* MgO [Fm-3m], Co on Mg's site, charge +2, spin 1/2, about D3d symmetry, nucleus: O with 6 Mg at 2.09 to 2.12 Å, 3.62 Å from the atom with the most spin, mean of 2 alike: r2SCAN on HSE06 geometries ¹⁷O quadrupole coupling constant -0.20 MHz, atomic spin population (Voronoi partitioning) 0.008 electrons
* ferroelectric orthorhombic HfO$_2$, point defect Sc$_{\mathrm{Hf}}$, charge 0, spin 1/2, about C1 symmetry, nucleus: O with 2 Hf at 2.02 to 2.11 Å and 1 Sc at 2.16 Å, 2.68 Å from the atom with the most spin: PBEsol on HSE06 geometries (remark: a lower, rearranged state exists; the electron may be partly the host's own; the sign means little, as η is near 1) ¹⁷O quadrupole coupling constant -0.55 MHz
* alpha-Al$_2$O$_3$, Hf$_{\mathrm{Al}}$-N$_{\mathrm{O}}$ pair, charge -1, spin 1/2, about C1 symmetry, nucleus: O with 3 Al at 1.81 to 2.05 Å and 1 Hf at 2.21 Å, 2.21 Å from the atom with the most spin: DD-PBE0 on HSE06 geometries (remark: the sign means little, as η is near 1) ¹⁷O quadrupole coupling constant 2.44 MHz
* rutile GeO2 [P42/mnm], Ga on Ge's site next to Si on Ge's site, charge +1, spin 1, about Cs symmetry, nucleus: O with 2 Ge at 1.86 to 1.87 Å and 1 Ga at 1.93 Å, 2.7 Å from the atom with the most spin, mean of 2 alike: r2SCAN on HSE06 geometries ¹⁷O quadrupole coupling constant 6.76 MHz, atomic spin population (Voronoi partitioning) 0.038 electrons